DFT results

GaAl5As6 (C2/m) was studied in PBE+D4, where its average DOS within approximately ±0.4 eV of the Fermi level equals 0.277 states/eV per atom.
A neutral Ta-on-Al antisite (site 1 of 2) in TaTiAl6 (P-6m2) (24-atom cell) was studied in DFT-PBE, where its average DOS within approximately ±0.4 eV of the Fermi level equals 0.566 states/eV per atom.
In experiments on NiTe2 (P-3m1), a = 3.869, c = 5.308 Å (melonite, cadmium iodide type) and the density is 7.73 g/cm³ (melonite, natural mineral, composition may vary towards NiTe). Within DFT-PBEsol, 1T-NiTe2 (P-3m1) is found to have a cell parameter a of 3.828 angstrom, a c-axis lattice parameter of 5.148 angstrom, a theoretical density of 7.979 g/cm3, an average nearest-neighbor distance of 2.564 angstrom and a separation of the closest pair of atoms of 2.564 angstrom.
W on the Ti site in TiSi (Cmmm) (1 in 16) was studied in DFT-PBE, where its cell parameter a equals 3.608 angstrom, its length of lattice vector b equals 4.261 angstrom, its c-axis lattice parameter equals 3.803 angstrom, its average distance from the dopant site to its 12 nearest neighbors equals 2.752 angstrom and its atomic volume change ΔΩ/Ω_0 equals -0.011 %.
the In (111) surface (Im-3m) (5.5 Å film) was studied in r2SCAN+SOC (remark: doubtful), where its density of states at the Fermi energy equals 0.448 states/eV per atom.
Experiment gives bulk AlSb (F-43m) a smallest direct gap of 2.15 eV. Within DFT-PBE, the wurtzite AlSb (11-20) surface (P63mc) (6.6 Å film) is found to have a computed minimum direct band gap of 0.912 eV.
Within DFT-r2SCAN, Al2CS (P3m1) (remark: doubtful) is found to have an orientationally averaged effective hole mass (harmonic average) of 0.536 m_e.
Bi on the Te site (site 2 of 4) in ZrTiPt2Te8 (P2/m) (12.5% Bi) was studied in DFT (LDA), where its average DOS within approximately ±0.4 eV of the Fermi level equals 0.497 states/eV per atom.